DFT results

With r2SCAN+rVV10, we obtain for BeAl₂Ge₂As₄ (#81) a magnetic moment per atom of 0.0 μ_B/atom.

With DFT-r2SCAN, we obtain for K3RuO3 (P42/mnm) a largest atom-resolved magnetic moment of 1.55 μ_B, a saturation magnetization of 0.00 T and an energy gain of the FM state over the most stable alternative spin configuration of -89 meV per magnetic atom.

Calculations on K₄CdAsP (#160) with AFQMC on cohesion (against r2SCAN) yield a change in cohesive energy on going from DFT to auxiliary-field QMC of -0.03 eV atom⁻¹.

With DFT-r2SCAN, we obtain for TcAl₂ (#139) a V/N of 14 A^3/atom.

With AMSET (on r2SCAN's bands), we obtain for ZnGaAlAs₂Se (#156) an electron mobility in the cell of 1542.2 cm²/Vs and a μp in the cell of 197.2 cm²/Vs.

Calculations on CeMnFeB₆ (#44) (spin-unpolarized) with DFT-r2SCAN yield an enthalpy of formation of -0.5 eV atom⁻¹.

Calculations on LaLuMgIn (#216) with DFT-r2SCAN yield an enthalpy of formation of -0.4 eV atom⁻¹.

With DFT-r2SCAN, we obtain for Zn₂ZrGeN₄ (#9) a magnetic moment per atom of 0.0 μ_B/atom.

Calculations on hexagonal CsMnF₃ with r2SCAN+U yield a bulk modulus K of 56 GPa.

Calculations on Fr₂NaInCl₆ (#225) (compare: mixture) with LDA against the same mixture relaxed again yield a ΔE_LDA vs. competing-phase mixture of -25 meV/atom.

Calculations on LiCdBi (#62) with r2SCAN+D4 yield an enthalpy of formation of -0.3 eV atom⁻¹.

With r2SCAN+rVV10, we obtain for Mg₃TeO₆ (#146) a bulk modulus K of 155 GPa.